DFT results

O vacancy with added F near the interface of SiO2 on the polar faces of 4H-SiC (model 3), depth 0.8 Å from interface 1 into amorphous SiO2, 4H-SiC Si face (0001) / DFT (r2SCAN) (remark: one site in one model; the passivant doesn't stay bonded at the defect; its depth differs with its charge; the same calculation in HSE06 missed its lab check) / defect level (+1/0) above EV of 4H-SiC: 0.94 eV